Simulation summary

With r2SCAN meta-GGA, we obtain for the neutral H interstitial (H_i) in Al3InN4 (Cm) (32-atom simulation cell, with respect to the elemental phases) (remark: doubtful: it includes the strain energy of another functional's geometry) an E_form of 2.62 eV.

Calculations on a neutral vacancy on the Sn sublattice (V_Sn) in SnSi3 (Pmma) (32-atom cell, Si-rich growth conditions) with DFT (PBEsol) (remark: doubtful: it includes the strain energy of another functional's geometry) yield an E_form of 1.26 eV.

Calculations on a neutral Sb antisite on the Hf site (Sb_Hf) in GaHf2Sb3 (P-4m2) (24-atom simulation cell, with respect to the elemental phases) with r2SCAN meta-GGA yield an E_form of 3.53 eV.

Calculations on a neutral vacancy on the Hf sublattice (V_Hf) (site 1 of 3) in NbHf3S8 (P2/m) (24-atom simulation cell, with respect to the elemental phases) with DFT (PBEsol) (remark: doubtful: it includes the strain energy of another functional's geometry) yield an E_form of 8.85 eV.

Calculations on a neutral W antisite on the S site (W_S) in a sheet of WSSe (36-atom simulation cell, with respect to the elemental phases) with PET-OMat-S (machine-learned potential) yield an E_form of 6.08 eV.

With r2SCAN meta-GGA, we obtain for a neutral Nb antisite on the Si site (Nb_Si) (site 2 of 4) in NbTa3Si4C8 (P3m1) (48-atom simulation cell, with respect to the elemental phases) (remark: doubtful: it includes the strain energy of another functional's geometry) an E_form of 0.37 eV.

With rVV10, we obtain for a neutral vacancy on the W sublattice (V_W) (next to 6 S) in MoWSe2S2 (P3m1) (36-atom simulation cell, with respect to the elemental phases) an E_form of 4.79 eV.

Calculations on a neutral vacancy on the Te sublattice (V_Te) (site 3 of 5) in BiSb3SeTe5 (Cm) (30-atom simulation cell, with respect to the elemental phases) with DFT-LDA (remark: doubtful: it includes the strain energy of another functional's geometry) yield an E_form of 1.56 eV.